First-principles data

Q: What does r²SCAN+rVV10 give for VSiAs in No. 62?
A: The cell volume per atom is 14.1 Å³ per atom.

Task: estimate the r²SCAN+rVV10 result for a (1 1 2) slab of NbMn2 in No. 139.
Answer: specific surface energy 2.51 J m⁻²

Task: estimate the DFT (r2SCAN) result for LaNb3Ga2B4 in No. 13.
Answer: magnetic moment per atom 0.00 μB/atom

Task: estimate the r²SCAN+U result for Li5Fe3O8 in No. 21.
Answer: mass density 4.00 g/cm3 and decomposition energy (negative if stable) -1 meV atom⁻¹

Task: estimate the r²SCAN+rVV10 result for a (0 0 1) slab of Hg2AuGaTe4 in No. 121.
Answer: specific surface energy 0.26 J m⁻²

Q: What does DFT (r2SCAN) give for YTa3N6 in No. 176?
A: The heat of formation is -1.42 eV atom⁻¹.

Task: estimate the DFT (r2SCAN) result for LiAgF4 in No. 57.
Answer: calculated minimum direct band gap 1.75 eV

Q: What does r²SCAN+U give for Na4CrF6 in No. 123?
A: The magnetic moment per atom is 0.00 μB/atom.

Q: What does DFT (r2SCAN) give for Nb4Fe2Ge in No. 65?
A: The heat of formation is -0.20 eV atom⁻¹.

Task: estimate the DFT (r2SCAN) result for SrZr2N2S2 in No. 71.
Answer: magnetic moment per atom 0.00 μB/atom

Q: What does DFT (r2SCAN) give for TaFe4Si in No. 186?
A: The heat of formation is -0.26 eV atom⁻¹.

Q: What does r²SCAN+DMFT at 600 K with a fixed double counting give for Li4NiCuN2 in No. 164 (double counting: fixed, bands: r2scan, kelvin: 600)?
A: The proportion of states on the magnetic ions at the poorer edge of the DMFT band gap, defined as 0 if the gap is absent or set by a broad band is 58 %.

Q: What does r²SCAN+U give for Mg4Mo2O9 in No. 15 (remark: not an altermagnet)?
A: The degree of spin polarisation of a current flowing in the best direction is 0.00 %, the largest altermagnetic band splitting is 0.00 eV and the average AM spin splitting is 0.000 eV.

Q: What does DFT (r2SCAN) give for Fe4CN3 in P-43m?
A: The calculated E_gap is 0.00 eV.

Task: estimate the r²SCAN+rVV10 result for a (11-23) slab of HgReCl6 in No. 148.
Answer: specific surface energy 0.32 J m⁻²

Q: What does DFT (r2SCAN) give for Rh3Te8 in No. 148?
A: The cell volume per atom is 25.0 Å³ per atom.